First-principles data

LAK ΔSCF on r²SCAN geometries run on amorphous Ga-Zn oxide (Ga:Zn = 1:1), O atom (neighbours Ga at 1.85 Å (which has 4 O), Ga at 1.87 Å (3 O), Zn at 1.95 Å (4 O); 1.81 Å from the defect) at an O vacancy holding one H (charge -1; as H on metal; the missing O was bonded to 2 Ga and 1 Zn; nearest metals Ga at 1.9 Å, Zn at 1.9 Å, Ga at 2.4 Å, Zn at 3.2 Å and Ga at 3.3 Å) (remark: not checked against measurements; a learned potential made the glass; metals trap two of the electrons, and in HSE06 such forms are almost never as stable as charge +1; without the cell's charged background, about 0.2 eV higher per unit of positive charge) finished: ΔEB(O 1s) with respect to the pristine-film O average = -0.36 eV
r²SCAN ΔSCF on r²SCAN+rVV10 geometries run on α-cristobalite SiO2(101) slab terminated by 2.4 Me3SiO and 2.4 OH groups per nm² of surface, O atom (in a molecule with no bond to the surface; bonded to H and C; accepting an H bond from O, donating an H bond to O) of intact adsorbed iPrOH, surface coverage 0.61 nm⁻² (remark: not checked against measurements; one of several forms of this termination) finished: core-level O 1s binding-energy shift (relative to O bonded to H and C in gaseous iPrOH) = -1.03 eV, initial-state part of the O 1s shift (relative to O bonded to H and C in gaseous iPrOH) = 0.28 eV, final-state (screening) part of the O 1s shift (relative to O bonded to H and C in gaseous iPrOH) = -1.31 eV
HSE06 ΔSCF run on 4H-SiC with a nitrided SiO2 dielectric on its polar faces, O atom (bonded to 3 Si at 1.82 to 1.86 Å; 4.2 Å from the defect's centre; 1.0 Å into the amorphous SiO2 from the interface at the Si face (0001) of 4H-SiC) at an O vacancy (charge +2; 3.0 Å into the amorphous SiO2 from the interface at the Si face (0001) of 4H-SiC) in a stack (remark: atoms' shifts narrowly missed their lab check; one small model of the interface; not converged with the cell's size) finished: EB − ⟨EB⟩ for O 1s (average taken inside the amorphous SiO2 without the defect) = 2.02 eV
r²SCAN ΔSCF on HSE06 geometries run on non-crystalline La2O3 layer over a non-crystalline HfO2 underlayer, O atom (bonded to 4 La at 2.23 to 2.72 Å; 1.5 Å into the amorphous La2O3 from the interface) in a stack (remark: atoms' shifts narrowly missed their lab check; one small model of the interface) finished: ΔBE(O 1s) vs. the amorphous La2O3 interior mean = 0.10 eV
r²SCAN ΔSCF on HSE06 geometries run on SiO2 layer on the (001) surface of silicon, O atom (bonded to 2 Si at 1.62 to 1.63 Å with an angle of 131°; 3.3 Å from the defect's centre; 3.0 Å into the amorphous SiO2 from the interface) at a Si dangling bond (backed by three Si, a model of the Pb1 centre) with added SH (charge 0; 0.4 Å into the amorphous SiO2 from the interface) in a stack (remark: atoms' shifts narrowly missed their lab check; one small model of the interface) finished: change in the same atom's O 1s binding energy on introducing the defect = 0.00 eV
HSE06 ΔSCF on r²SCAN+rVV10 geometries run on amorphous InGaZnO4 surface with OH at an areal density of 6.9 nm⁻², O atom (bonded to C and Si, and to Ga of the surface) of intact adsorbed Si(OEt)4, surface coverage 0.86 nm⁻² (remark: not checked against measurements; one small patch, and a learned potential made the glass; the surface is metastable, as it has a lower form; partly dissociated, with a bond stretched by over 18%; a bond of the surface opens) finished: ΔEB(O 1s) relative to O bound to C and Si in gaseous Si(OC₂H₅)₄ = -1.00 eV
r²SCAN ΔSCF on HSE06+D3(BJ) geometries run on amorphous HfO2/monolayer MoS2 stack, O atom (bonded to 1 O at 1.46 Å and 3 Hf at 2.21 to 2.38 Å; 1.5 Å from the defect's centre; 2.7 Å into the amorphous HfO2 from the interface) at an O dangling bond (backed by two Hf) (charge +1; 1.8 Å into the amorphous HfO2 from the interface) in a stack (remark: atoms' shifts narrowly missed their lab check; one small model of the interface) finished: EB − ⟨EB⟩ for O 1s (average taken inside the amorphous HfO2 without the defect) = 2.59 eV
HSE06 ΔSCF run on HfSiO4 layer on the (001) surface of silicon, O atom (bonded to 3 Hf at 2.02 to 2.33 Å; 2.8 Å into the amorphous HfSiO4 from the interface) in a stack (remark: atoms' shifts narrowly missed their lab check; one small model of the interface) finished: ΔBE(O 1s) vs. the amorphous HfSiO4 interior mean = -1.05 eV